DFT results

formula & space group & case & lab value & method & remark & result \\
\hline
GeSi$_{7}$ & P-4m2, No. 115 & - & - & GFN1-xTB (tight binding) & - & θ$_{D}$^el 495.0 K \\
PtGe$_{2}$ & Pnnm, No. 58 & - & - & DFT (r2SCAN) & - & θ$_{D}$^el 304.1 K \\
PtCuAl$_{2}$ & Cmme, No. 67 & - & - & DFT (PBEsol) & - & θ$_{D}$^el 392.0 K \\
BaPbHgO$_{2}$Cl$_{2}$ & Cm, No. 8 & - & - & DFT (r2SCAN) & - & θ$_{D}$^el 174.3 K \\
K$_{2}$HgCl$_{4}$ & C2/m, No. 12 & - & - & DFT (PBEsol) & - & θ$_{D}$^el 168.7 K \\
cotunnite-type CaF$_{2}$ & - & - & CaF2 (fluorite, Fm-3m): Debye temperature = 474 K (calorimetric) & DFT (PBEsol) & - & θ$_{D}$^el 439.5 K \\
In2Al4As5P & P3m1 & - & - & DFT (PBEsol) & - & θ$_{D}$^el 324.5 K; orientationally averaged effective hole mass (harmonic average) 0.193 m₀ \\
MgScAu4Zn2 & R-3m & R-3m order with 50% unlike pairs & - & MACE-MPA-0 (machine-learned potential) & - & θ$_{D}$^el 175.1 K \\
NbMn$_{2}$Ga & Fm-3m, No. 225 & - & - & DFT (r2SCAN) & - & θ$_{D}$^el 370.6 K \\
PrSeCl & P4/nmm & - & - & DFT (r2SCAN) & - & θ$_{D}$^el 234.5 K \\
RbCuMgS$_{2}$ & Cmme, No. 67 & - & - & DFT (r2SCAN) & - & θ$_{D}$^el 207.4 K \\
K2MnSe2 & Ibam & - & - & DFT (r2SCAN) & not the ground state & θ$_{D}$^el 190.1 K \\
Sr$_{2}$CoH$_{5}$ & I4mm, No. 107 & - & - & DFT (PBEsol) & - & θ$_{D}$^el 392.6 K \\
FeCo$_{2}$Pb & Fm-3m, No. 225 & - & - & DFT (r2SCAN) & - & θ$_{D}$^el 315.1 K \\
V11Ni & Immm & - & - & DFT (r2SCAN) & - & θ$_{D}$^el 382.3 K \\
Ir$_{4}$CuAl$_{3}$ & Pmmm, No. 47 & - & - & DFT (r2SCAN) & - & θ$_{D}$^el 408.7 K \\